Simulation summary

Calculations on Cu on a lattice site (CuSi) in Si-I (charge +1, spin 1, about C3v symmetry, nucleus: Si with 4 Si at 2.35 to 2.36 Å, 3.85 Å from the atom with the most spin, mean of 6 alike) with DD-PBE0 on HSE06 geometries (remark: the ground state is unsure) yield an atomic spin population (Voronoi partitioning) of 0.037 electrons.